the first intermediate in the aqueous cleavage of the Si-O bond of SiF2-O in the ring SiF2O(SiH2O)3 (a cluster model of SiO2) by HF2⁻, 3 further explicit waters, etchant at 1 mol/L, associative path; at this point: adduct
functional: B3LYP-D4/C-PCM
Si(central)–O(leaving) bond length: 1.671 angstrom

non-crystalline In-Ga oxide of metal composition In:Ga = 1:5, Ga atom (bonded to 4 O; to 5 O without the defect; 2.08 Å from the defect) at an O vacancy holding one H (charge -1; as H on metal; the missing O was bonded to 3 Ga; nearest metals Ga at 1.6 Å, In at 1.8 Å, Ga at 2.1 Å, Ga at 3.1 Å and Ga at 3.4 Å)
functional: r2SCAN
remark: not checked against measurements; a learned potential made the glass; metals trap two of the electrons, and in HSE06 such forms are almost never as stable as charge +1; without the cell's charged background, about 0.2 eV higher per unit of positive charge; with the core hole its sign may differ
Ga 1s binding energy shift in the initial-state approximation, relative to the Ga mean in the pristine film: 0.64 eV
initial-state Ga 1s core-level shift (CLS) from the same atom's binding energy in the pristine structure: 0.16 eV

amorphous InGaZnO4, O atom (bonded to 1 Ga and 2 Zn at 1.83 to 2.02 Å), defect-free, quenched sample 8
functional: r²SCAN with semicore states
remark: such values missed their lab check; a learned potential made the glass
¹⁷O C_Q: 5.24 MHz

the gas-phase ion-pair formation e⁻ + CH2FCl → CH2F⁺ + Cl⁻ + e⁻
functional: B2GP-PLYP-D3(BJ)//ωB97X-D3(BJ)
remark: not checked against measurements
thermochemical threshold at 0 K: 8.99 eV

amorphous SiO2 with 4.1 OH per nm², tricarbonyl(1,3-cyclohexadiene)ruthenium adsorbed on a full inhibitor layer of bis(dimethylamino)dimethylsilane (bound by SiMe2(NMe2)2 + H* → SiC4H12N* + C2H7N; 2.1 per nm²), less one molecule per cell,, 1.45 nm² cell, gas at 10 Pa
functional: transition-state theory on HSE06-D3(BJ)//r²SCAN+rVV10
remark: not checked against measurements; one patch of a glass that a learned potential made; the reference layer relaxed to a lower form; the slab has a lower form; with estimated vibrations
log10 of the equilibrium site occupancy (fraction of sites) by the intact molecule at 250 °C, neglecting reactions: -7.7

gaseous HfCpCl3, 10 Pa in N2 diluent (100 Pa)
functional: unimolecular rate theory on CCSD(T)//PBE0-D3(BJ)
remark: the same calculation in ωB97M-V missed its lab check on main-group rates
log10 of an upper bound on the total one-step unimolecular decomposition rate in s⁻¹ at 100 °C: -40.4
log10 of an upper bound on the total one-step unimolecular decomposition rate in s⁻¹ at 200 °C: -27.5
log10 of an upper bound on the total one-step unimolecular decomposition rate in s⁻¹ at 300 °C: -19.1
log10 of an upper bound on the total one-step unimolecular decomposition rate in s⁻¹ at 400 °C: -13.3
temperature for an upper-limit total one-step unimolecular decomposition rate of 0.01 s⁻¹: 745 °C

orthorhombic antipolar HfO2 (space group No. 61, Pbca) containing carbon on 12.5% of its cation sites, σ = 0, single SQS configuration, Hf28C4O64
functional: r²SCAN+rVV10
remark: not checked against measurements
energy relative to the monoclinic phase: 73.4 meV per formula unit

gas-phase dissociative ionization e⁻ + acnac → CH3NCCHC(O)CH3 + CH3⁺ + 2 e⁻, parent molecule: the neutral radical of the 4-methylamino-3-penten-2-onato ligand
functional: B2GP-PLYP-D3(BJ)//ωB97X-D3(BJ)
remark: not checked against measurements
thermochemical threshold at 0 K: 11.16 eV

trigonal ditantalum nitride (space group P-31m, trigonal), F trapped at a vacancy of Ta, F coordinated by 3 Ta and 3 N
functional: r2SCAN
remark: rough, from a coarse k-mesh
relaxation volume ΔV_rel: -1.0 Å³

bare Mo(110), reaction thiophene → C4H4S* (with its ring open), 1.12 nm² cell, gas at 10 Pa
functional: transition-state theory on optB88-vdW//r²SCAN+rVV10
remark: r2SCAN+rVV10 missed its lab check on sticking probabilities; the saddle may be that of another motion
Arrhenius activation energy of the surface reaction starting from the adsorbed state at 250 °C: 0.04 eV
log10 k_fwd (k_fwd in s⁻¹, adsorbed reactant) at 250 °C: 12.2
common logarithm of the rate coefficient for the reverse process (per second) at 250 °C: -1.4
log10 of the reaction probability per surface collision at 250 °C: 0.0

beta-silicon nitride, P substituting for Si paired with a H interstitial defect, lowest-energy structure taken separately for each charge
functional: HSE06
remark: not checked against measurements
(2-/0) defect level above the top of the valence band: 4.32 eV
shift per unit pressure of the (0/-2) defect level measured from the valence band edge, E_T − E_V: 13 meV/GPa
pressure dependence of the (0/-2) level depth below E_C, d(E_C − E_T)/dP: 0 meV/GPa

SiO2/Si0.75Ge0.25(001) stack with the Si0.75Ge0.25 coherently strained to silicon, Ge atom (bonded to 3 Si at 2.38 to 2.39 Å and 1 Ge at 2.43 Å; 7.7 Å into the Si0.75Ge0.25 from the interface) in a stack
functional: HSE06 ΔSCF
remark: atoms' shifts narrowly missed their lab check; one small model of the interface; the alloy is an ordered stand-in
Ge 2p core-level shift with respect to the mean binding energy in the Si0.75Ge0.25 interior: 0.00 eV

amorphous In-Zn oxide (In:Zn = 1:1), O atom (bonded to 2 In and 2 Zn at 2.02 to 2.20 Å) (the lower in coupling of 2 such), defect-free, quenched sample 1
functional: r²SCAN with semicore states
remark: such values missed their lab check; a learned potential made the glass
¹⁷O C_Q: -3.26 MHz

Ir(111) at zero adsorbate coverage, etch step HF(g) → F (on 1 Ir) + H (on 1 Ir) (HF breaking its H-F bond), 1.02 nm² supercell
functional: r²SCAN+rVV10
q_Bader(F, reacting atom) at the TS: -0.62 e
q_Bader(H, reacting atom) at the TS: 0.32 e

wz-Al0.83Sc0.17N with a cation-site Lu concentration of 16.7%, cell relaxed to zero stress, single Al32Sc8Lu8N48 SQS, all units switched together via the layered hexagonal phase
functional: r2SCAN
remark: not checked against measurements
polarization reversal barrier: 136.5 meV per formula unit
energy offset of the reversed-polarization state from the starting state, without dopant migration: -6.9 meV per formula unit
P_s = ΔP/2 along the c axis: 109.9 μC/cm2

reaction C2H2* → 2 CH* on Si-terminated hexagonal MoSi2(10-11)
functional: r²SCAN+rVV10//rev-vdW-DF2
remark: the same calculation in rev-vdW-DF2 missed its lab check; a much lower path may exist
barrier height from the adsorbed reactant to the transition state: 1.80 eV
transition-state energy referenced to the vapour-phase reactant: -1.19 eV

gaseous S(OH)(OiPr), name: hydroxo(isopropoxo)sulfur
functional: binary-encounter-Bethe (BEB) theory on Hartree-Fock orbitals with an ωB97M-V threshold
remark: not checked against measurements
total electron-impact ionization cross section Q_ion(10 eV): 0.232 Å²
total electron-impact ionization cross section Q_ion(12 eV): 0.606 Å²
total electron-impact ionization cross section Q_ion(15 eV): 1.52 Å²
total electron-impact ionization cross section Q_ion(20 eV): 4.23 Å²
total electron-impact ionization cross section Q_ion(30 eV): 8.73 Å²
total electron-impact ionization cross section Q_ion(50 eV): 12.8 Å²

In-Ga-Zn oxide (amorphous, 4:2:3 metal atomic ratio), O atom (bonded to 2 In and 2 Zn; 3.61 Å from the defect) at interstitial H (charge +1; as a hydroxyl; nearest metals Zn at 2.5 Å, Zn at 2.7 Å, Zn at 2.8 Å, In at 2.9 Å and Ga at 3.6 Å)
functional: r2SCAN
remark: not checked against measurements; a learned potential made the glass; without the cell's charged background, about 0.2 eV higher per unit of positive charge; with the core hole its sign may differ
O 1s binding energy shift in the initial-state approximation, relative to the O mean in the pristine film: 0.38 eV
initial-state O 1s core-level shift (CLS) from the same atom's binding energy in the pristine structure: 0.27 eV

interstitial H in amorphous In-Zn oxide (In:Zn = 1:3), charge -1, as a hydroxyl whose O is bonded to Zn at 2.00 Å, Zn at 2.17 Å, In at 2.33 Å, with the next O 1.91 Å from H
functional: r2SCAN
remark: a learned potential made the glass; this method's wavenumbers just missed their lab check
O-H stretching frequency in the harmonic approximation: 3478 cm-1
d(O–H): 0.977 angstrom
Bader net charge on hydrogen: 0.58 e

Si–H oxidation reaction between SiHF2-H and CH3C(O)OOH in water, multistep oxidation in 1 M etchant with 3 extra explicit solvent waters
functional: PBE0-D3(BJ)/SMD//B3LYP-D4
remark: this method missed its lab check
overall free-energy barrier ΔG‡ (25 °C, largest climb from the reactants or any earlier minimum): 58.8 kJ mol⁻¹
log10 of the per-bond transition state theory rate in s⁻¹ at 25 °C in 1 M etchant: 2.5

zinc-blende SiGe (space group F-43m), vacancy of Ge next to interstitial O, an ordered alloy, in its lowest form at each charge
functional: HSE06
remark: not checked against measurements
lowest principal value of the force dipole tensor at defect charge q = 0 (positive when it dilates the crystal): -17.0 eV
median of the three elastic dipole tensor eigenvalues for the defect with charge 0 (positive when the crystal tends to expand): -15.0 eV
largest principal value of the elastic dipole tensor in charge state 0 (positive for lattice expansion): 3.4 eV

In-Ga-Zn oxide (amorphous, 2:1:3 metal atomic ratio), O atom (bonded to 3 In and 1 Zn at 1.97 to 2.30 Å), non-defective cell, melt-quench realization 1
functional: r2SCAN
remark: such values missed their lab check; a learned potential made the glass
¹⁷O C_Q: -2.02 MHz
η (EFG): 0.47

gas-phase EI fragmentation pathway MoO2(NH2) + e⁻ → [MoO2]⁺ + NH2 + 2e⁻
functional: CCSD(T)//ωB97X-D3(BJ)
remark: not checked against measurements; some of this molecule's thresholds have a large triples correction
thermochemical threshold at 0 K: 12.72 eV

ionizing electron–Sc(SH)3 collision producing Sc(SH)2 + SH⁺ + 2e in the gas phase
functional: r²SCAN-D4//ωB97X-D3(BJ)
remark: not checked against measurements
thermochemical threshold at 0 K: 14.36 eV

4H-silicon carbide, Ta substituting for Si, substitutional site 2a, coordination number 4 with C ligands, mean bond length at the site 1.88 Å
functional: HSE06
remark: a lower state may be missing; a charge may not be stable; a further charge may be stable
lower limit of the stable charge states: -1 e

slab of Si(111) whose top-layer atoms are each capped with one H, etch step (*Si)SiF3 + HF(g) + H2O(g) → *SiH + H2O(g) + SiF4(g) (HF breaking the last Si-Si back bond, with H2O as the proton's relay), cell area 1.15 nm²
functional: HSE06-D3(BJ)//r²SCAN+rVV10 with a CCSD(T) cluster correction
remark: not checked against measurements
pre-reaction coadsorption energy of the two molecules (negative values indicate binding): -0.67 eV
relative energy of the separated products (separated reactants = 0): -1.24 eV
reaction energy ΔE_r (free reactants to adsorbed products, desorption excluded): -1.54 eV
desorption energy E_des of both gas-phase products: 0.30 eV

CH2CHCH adsorbed on Si/Ti-terminated C54-TiSi2(131) (axes a < b < c)
functional: rev-vdW-DF2
remark: this method missed its lab check
ΔE_f [CH4(g)/H2(g) reference]: 2.02 eV

O₂Si≡Si• centre near the SiO2/Si(001) interface, model 2, 0.9 Å into the amorphous SiO2 from interface 1, total charge 0, reaction: Si-H + HCl → Si-Cl + H2
functional: HSE06
remark: one path at one site in one model; not checked against measurements
E_a (forward): 1.54 eV
barrier height for the reverse reaction: 1.43 eV
reaction energy: 0.11 eV

amorphous In-Ga-Zn oxide (In:Ga:Zn = 1:1:2), O atom (bonded to 3 In and 1 Zn at 2.01 to 2.27 Å), defect-free, quenched sample 3
functional: r2SCAN
remark: such values missed their lab check; a learned potential made the glass
¹⁷O C_Q: -1.69 MHz
η (EFG): 0.82

the aqueous cleavage of the Si-O bond of Si(OH)3-OSn(OH)3 (a cluster model of a silicate of Sn) by HF, 3 further explicit waters, etchant at 1 mol/L, an alternative to the lowest path found, associative path
functional: ωB97M-V/C-PCM//B3LYP-D4
remark: this method missed its lab check; the metal has fewer neighbors than in many solids, so may react far more easily than its film; the metal may hold too few waters; forms with a further bridge, which can be much lower, were left out
overall free-energy barrier ΔG‡ (25 °C, largest climb from the reactants or any earlier minimum): 59.8 kJ mol⁻¹

bare W(110), C atom (bonded to 3 H and Si, and to W of the surface) of intact adsorbed SiMe3(NHSiMe3), coverage 0.88 per nm²
functional: r²SCAN ΔSCF on r²SCAN+rVV10 geometries
remark: not checked against measurements; at best metastable, as a reacted form is lower
core-level C 1s binding-energy shift (relative to C bonded to 3 H and Si in gaseous SiMe3(NHSiMe3), after adding the adsorbate-free surface's work function): -0.81 eV
initial-state part of the C 1s shift (relative to C bonded to 3 H and Si in gaseous SiMe3(NHSiMe3), after adding the adsorbate-free surface's work function): 2.00 eV
final-state (screening) part of the C 1s shift (relative to C bonded to 3 H and Si in gaseous SiMe3(NHSiMe3), after adding the adsorbate-free surface's work function): -2.81 eV

tetragonal Ti2CN (space group I41/amd, tetragonal), Mo diffusion via vacancies, alloy with ordered site occupancy, diffusing atom at a Ti lattice site, forming a pair with a missing Ti atom
functional: HSE06 on r²SCAN geometries
remark: not checked against measurements; a hybrid on so coarse a k-mesh is unreliable in a metal; activation energies built on it missed their lab check
energy barrier for migration parallel to [100]: 4.58 eV